MACE-MPA-0 (machine-learned potential) gives ordered RuSi0.75Ge0.25 (space group R3, No. 146) an energy of mixing ΔE_mix (reference states: RuSi and RuGe, both in space group P213) of 3.583 meV per atom.